Calculated properties

TASK predicts that an O vacancy with added S near the interface of amorphous Al2O3 on amorphous InGa3Zn2O8 (0.3 Å into the amorphous InGa3Zn2O8 from interface 1) (remark: one site in one model; shallow levels aren't counted; includes a wider rearrangement of the stack) has an energetically favored charge state with the Fermi level at the top of the valence band of amorphous InGa3Zn2O8 of 4 e and a charge state of lowest formation energy at the conduction band minimum of amorphous InGa3Zn2O8 of 0.00 e.
TASK predicts that magnesium substituting for gallium near the interface of amorphous HfO2 on amorphous InGa3Zn2O8 (d_int = 2.9 Å (in a-InGa3Zn2O8, from interface #1)) (remark: one site in one model; shallow levels aren't counted) has an energetically favored charge state with the Fermi level at the top of the valence band of amorphous InGa3Zn2O8 of 1 e and a charge state of lowest formation energy at the conduction band minimum of amorphous InGa3Zn2O8 of -1 e.